Simulation summary

Calculations on monoclinic P21/c ZrO2 with 18.8% cation-site Pr doping and 4.69% of O sites vacant for charge compensation (0 GPa, Zr26Pr6O61 quasirandom supercell, single configuration) with r2SCAN+rVV10 yield an effective coordination number of Pr of 6.6, a mean bond length of Pr of 2.376 Å, an effective coordination number of Zr of 6.3, a mean bond length of Zr of 2.134 Å, an effective coordination number of O of 3.2 and a mean bond length of O of 2.157 Å.